r2SCAN meta-GGA gives Ca7 Ge3 N2 (C2/m) a ρ_calc of 3.26 g/cm³, a ΔE vs. competing phases of -12 meV per atom, an atomization energy per atom of 3.84 eV per atom and a DOS at the Fermi level of 0.24 per eV per atom.
r²SCAN+rVV10 gives MgHg4Te5 (I-4) a ρ_calc of 7.06 g/cm³, a ΔE vs. competing phases of 11 meV per atom and an atomization energy per atom of 2.05 eV per atom.
r2SCAN meta-GGA predicts that B6 Sc2 Ta1 (P6/mmm) has a ρ_calc of 6.44 g/cm³, an atomization energy per atom of 6.83 eV per atom and a DOS at the Fermi level of 0.167 per eV per atom.
r2SCAN meta-GGA gives BeSnP2 (I-42d) a ρ_calc of 3.96 g/cm³, a ΔE vs. competing phases of 4 meV per atom and an atomization energy per atom of 3.75 eV per atom.
r2SCAN meta-GGA predicts that elpasolite Rb₂NaAlF₆ (Fm-3m) has a ρ_calc of 3.93 g/cm³, a ΔE vs. competing phases of -46 meV per atom and an atomization energy per atom of 4.60 eV per atom.
r²SCAN+U gives HoCrO4Br (P-1) a ρ_calc of 5.31 g/cm³ and a ΔE vs. competing phases of 32 meV per atom.
r2SCAN meta-GGA predicts that CaNb2O6 (Pbcn) has a ρ_calc of 4.72 g/cm³, a ΔE vs. competing phases of -34 meV per atom and an atomization energy per atom of 6.68 eV per atom. As measured, it has a density of 4.79 g/cm³ (fersmite, natural mineral, about 6 wt% rare-earth oxides and 2 wt% TiO2).
optB86b-vdW gives Si2Te (Cmcm) a ρ_calc of 3.94 g/cm³, a ΔE vs. competing phases of 45 meV per atom and a DOS at the Fermi level of 0.16 per eV per atom.
r²SCAN+rVV10 gives NiAs-type IrSb a ρ_calc of 13.44 g/cm³, a ΔE vs. competing phases of 102 meV per atom, an atomization energy per atom of 5.36 eV per atom and a DOS at the Fermi level of 0.44 per eV per atom.
r²SCAN+rVV10 predicts that Cs2HgAsI6 (Fm-3m) has a ρ_calc of 5.25 g/cm³, a ΔE vs. competing phases of 51 meV per atom, an atomization energy per atom of 2.27 eV per atom and a DOS at the Fermi level of 0.19 per eV per atom.
r²SCAN+rVV10 predicts that Ca1 Cd4 Te5 (I-4m2) has a ρ_calc of 5.16 g/cm³, a ΔE vs. competing phases of 82 meV per atom and an atomization energy per atom of 2.72 eV per atom.
r2SCAN meta-GGA predicts that La3InTe6 (Pnnm) has a ρ_calc of 6.39 g/cm³, a ΔE vs. competing phases of 15 meV per atom and an atomization energy per atom of 4.30 eV per atom.